Computed values

compound  method  remark  result
one molybdenum adatom on a 1×1 commensurate zinc overlayer two atomic layers thick on Cu(100)  RPBE  not checked against measurements; a lower site may have been missed; the adatom is metastable, as it's lower once it enters or rearranges the surface; it may sink or react before it hops; the adatom is partly embedded, or the surface buckles under it; probably depends on the cell's size; functionals disagree on its spin; the added element's arrangement is assumed  hopping diffusion barrier in the easiest direction 0.345 eV; hopping diffusion barrier in the second easiest direction 0.345 eV; barrier for exchange with a surface atom 0.009 eV
a single Pt adatom on Si(111), with one Cl on each top Si atom  HSE06//r2SCAN+rVV10  the same calculation in r2SCAN+rVV10 missed its lab check on barriers; the adatom is metastable, as it's lower once it enters or rearranges the surface; it may sink or react before it hops; it lies within the top layers, so is no ordinary adatom; the saddle lies beneath the surface  hopping diffusion barrier in the easiest direction 0.440 eV
Mn/Ta(100) (single adatom)  PBEsol  the same calculation in r2SCAN+rVV10 missed its lab check on barriers; functionals disagree on its spin  hopping diffusion barrier in the easiest direction 1.238 eV
S/Rh(110) (single adatom)  r2SCAN+rVV10  this method missed its lab check on barriers; the slab's magnetism may be an artefact  hopping diffusion barrier in the easiest direction 0.414 eV; hopping diffusion barrier in the second easiest direction 0.655 eV
isolated manganese adatom on the (0001) surface of ruthenium subjected to 1.5% tensile biaxial strain  RPBE  not checked against measurements  hopping diffusion barrier in the easiest direction 0.174 eV
isolated tungsten adatom on the (111) surface of iridium subjected to 3% tensile biaxial strain  r2SCAN+rVV10  not checked against measurements; the program warned about an electronic state  hopping diffusion barrier in the easiest direction 0.699 eV
a single Al adatom on Au(111) under 3% of biaxial tension  PBEsol  not checked against measurements; the adatom is metastable, as it's lower once it enters or rearranges the surface  hopping diffusion barrier in the easiest direction 0.121 eV; barrier for exchange with a surface atom 0.140 eV